DFT results

At the r²SCAN level, HfTiMnIn (P4mm, tetragonal) shows a calculated Eg of 0.00 eV. At the HSE level, hexagonal BaVSe3 shows a calculated Eg of 0.00 eV. According to HSE, Ba2Sc2O5 (Pnma, orthorhombic) has a calculated Eg of 4.16 eV. At the HSE level, CsAgIrF6 (C2, monoclinic) shows a calculated Eg of 2.15 eV. At the HSE level, Sn3Se2S2 (C2/m, monoclinic) shows a calculated Eg of 0.95 eV. At the r²SCAN level, Pd7Cu3 (C2/m, monoclinic) shows a calculated Eg of 0.00 eV. According to HSE, TlCdMnCl5 (C2/c) has a calculated Eg of 4.60 eV. According to r²SCAN, WAl6 (Cmcm, orthorhombic) has a calculated Eg of 0.00 eV. At the r2SCAN+U level, MnSbO4 (Cm, monoclinic) shows a calculated Eg of 0.00 eV. At the r²SCAN level, Cs3AgF5 (P4/mbm) shows a calculated Eg of 1.32 eV. According to r²SCAN, Zr2NbB6 (P6/mmm, hexagonal) has a calculated Eg of 0.00 eV. According to r²SCAN, Lu2Ti2O7 (P2_1, monoclinic) has a calculated Eg of 3.45 eV. At the HSE level, AgTa2Se2S4 (C2/m, monoclinic) shows a calculated Eg of 0.00 eV. At the r²SCAN level, Ba5Ag2Bi (I4/mcm, tetragonal) shows a calculated Eg of 0.00 eV. At the r2SCAN+rVV10 level, BaPtBi3 (Pmn2_1, orthorhombic) shows a calculated Eg of 0.00 eV. According to r²SCAN, MgGaSn2 (Cmmm, orthorhombic) has a calculated Eg of 0.00 eV. According to HSE, CsVHP3O10 (C2/c) has a calculated Eg of 3.46 eV. According to HSE, Ni2O(PO4) (Pnma, orthorhombic) has a calculated Eg of 0.26 eV. According to r2SCAN+rVV10, Ba8ZnN2 (C2/m, monoclinic) has a calculated Eg of 0.00 eV. According to r²SCAN, MgZr4Ir5 (P4/mmm, tetragonal) has a calculated Eg of 0.00 eV. At the HSE level, Sr10Fe5WMo4O30 (P-1, triclinic) shows a calculated Eg of 0.62 eV. At the r²SCAN level, Nb6Mo3Ru (P2_1/m, monoclinic) shows a calculated Eg of 0.00 eV. At the HSE level, La3PTe2 (P-3m1) shows a calculated Eg of 0.00 eV. At the GW (G₀W₀@r2SCAN) level, Sc6WO12 (R-3, rhombohedral) shows a calculated Eg of 5.06 eV.